First-principles data

crystal  space group  case  method  remark  result
gas-phase electron-impact dissociative ionization ScH2(NH2) + e⁻ → NH2⁺ + ScH2 + 2e⁻  -  -  B2GP-PLYP-D3(BJ)//ωB97X-D3(BJ)  not checked against measurements  reaction threshold energy from thermochemistry at 0 K 15.50 eV
gas-phase reaction Se(OtBu)2 → Se(OH)(OtBu) + Me2C=CH2  -  -  PBE0-D3(BJ)  not checked against measurements  single-step barrier height in enthalpy at 298 K 204.3 kJ mol⁻¹; one-step activation entropy at 298 K and 1 bar 23 J/(mol K)
a-SiC:H (42 at.% H, Si40C44H60)  -  one NO molecule, saddle point at a single cell's diffusion bottleneck, whose center is 1.58 Å from the closest atom of the guest-free glass, closest contact d(N–H) = 1.41 Å  r²SCAN+rVV10  the glass is a bond-switching model; the search can miss sites where the gas takes an electron or reacts; for the intact gas, which may also react with the glass; what the saddle joins is unconfirmed; the gas is partly an ion, which semilocal DFT favours; the top is approximate, as no saddle converged  sum of the net Bader charges of the molecule's atoms -0.34 e; integrated spin density on the molecule divided by the free-molecule value 0.99; bond distance within the molecule 1.202 Å; max. glass-atom displacement 1.29 Å; strain energy of the glass network 0.39 eV
first transition state in the aqueous cleavage of the In-O bond of In(OH)2(H2O)-OSi(OH)3 (a cluster model of a silicate of In) by F⁻  -  3 further explicit waters, etchant at 1 mol/L, a path on which the metal first binds the new group; at this point: In-F forms  ωB97M-V/SMD//B3LYP-D4  -  Wiberg bond order between the central In and the leaving O 0.52; IAO charge on the central In atom 1.60 e; IAO atomic charge on the departing O atom -1.08 e; Wiberg bond order of the In–F bond being formed 0.09
InGaZnO4 in a low-density amorphous state at 5.24 g/cm³  -  Ga atom (with a share of the trapped electrons; neighbours O at 1.88, 1.90 and 1.96 Å; nearest metal Zn at 2.51 Å; 1.62 Å from the defect) at an O vacancy (charge 0; the missing O was bonded to 2 In, 1 Ga and 1 Zn; nearest metals Ga at 1.6 Å, Zn at 1.7 Å, In at 2.5 Å, In at 3.2 Å and Ga at 3.8 Å)  r²SCAN  not checked against measurements; a learned potential made the glass; with the core hole its sign may differ  initial-state Ga 1s core-level binding energy shift relative to the Ga average in the defect-free film -0.25 eV; ΔEB(Ga 1s, initial state) with respect to the same site in the defect-free cell -0.32 eV
the gas-phase dissociative ionization e⁻ + ZrOBr2 → ZrBr2 + O⁺ + 2 e⁻  -  -  r²SCAN-D4//ωB97X-D3(BJ)  not checked against measurements  reaction threshold energy from thermochemistry at 0 K 21.27 eV
aqueous cleavage of the Si-O bond of SiH(OH)2-OSiH3 (a cluster model of hydrogen silsesquioxane) by acid hydrolysis with H3O⁺  -  3 additional explicit water molecules, 1 M etchant, associative mechanism  ωB97M-V/C-PCM//B3LYP-D4  this method missed its lab check; probably too high, as the hydronium must stay beside the bond  Gibbs free energy of the reactant complex relative to the separated reactants at 25 °C 37.8 kJ mol⁻¹; G(TS1) − G(separated reactants) for Si–O bond formation with H transfer at 25 °C 82.6 kJ mol⁻¹; free energy ΔG of the reaction intermediate referenced to infinitely separated reactants (adduct, 25 °C) 75.4 kJ mol⁻¹; ΔG(separated reactants → TS2) for Si–O bond cleavage with transfer of hydrogen at 25 °C 80.7 kJ mol⁻¹; G_rel of the product complex (25 °C, reference: infinitely separated reactants) 49.7 kJ mol⁻¹
Si dangling bond back-bonded to two Si and one O near the HfSiO4/Si(001) interface  -  0.6 Å into the Si from interface 2, the lower (001) face of Si against HfSiO4, total charge 0, reaction: Si• + H2 → Si-H + H  RPBE  one path at one site in one model; the released atom ends up bonded, not free; the same calculation in HSE06 missed its lab check  energy of the initial state with respect to the neutral dangling bond plus free H2 0.42 eV; apparent activation energy relative to the separated neutral dangling bond and gas-phase H2 1.11 eV; EFS relative to neutral DB + H2(g) 0.29 eV; reaction energy at infinite separation of reactants and products 1.34 eV
pair of neutral Se and Cs atoms in vacuum  -  spin treatment: unrestricted, state: lowest found  scalar-relativistic r²SCAN  -  number of excess majority-spin electrons at a distance of 2.2 Å 1; number of excess majority-spin electrons at a distance of 2.4 Å 1; number of excess majority-spin electrons at a distance of 2.6 Å 1
the gas-phase reaction VOCl3 → VOCl2 + Cl  -  -  a collision-limit estimate on CCSD(T)//PBE0-D3(BJ)  not checked against measurements  log10 of an upper bound on the high-pressure rate constant in s⁻¹ at 200 °C -17.6; log10 of an upper bound on the high-pressure rate constant in s⁻¹ at 300 °C -11.5; log10 of an upper bound on the high-pressure rate constant in s⁻¹ at 400 °C -7.2
RuAl  Pm-3m  Pt on Al's site  r²SCAN  not checked against measurements  dissolution energy of Pt with elemental bulk Pt and Al as reference states 1.91 eV
amorphous Al2O3 with 7.2 OH/nm²  -  reaction O-H* + Ru(EtCp)2 → O-Ru(EtCp)* + EtCpH (Ru(EtCp)2 = bis(ethylcyclopentadienyl)ruthenium), supercell area 1.11 nm², p_gas = 10 Pa  transition-state theory on ωB97M-V//r²SCAN+rVV10  r2SCAN+rVV10 missed its lab check on sticking probabilities; includes a surface proton's move; one patch of a glass that a learned potential made; the slab has a lower form  log10 of the net turnover frequency in s⁻¹ at 150 °C, neglecting competing reactions -15.5; log10 of the net turnover frequency in s⁻¹ at 250 °C, neglecting competing reactions -12.8; log10 of the net turnover frequency in s⁻¹ at 350 °C, neglecting competing reactions -11.1; log10 of the net turnover frequency in s⁻¹ at 450 °C, neglecting competing reactions -9.9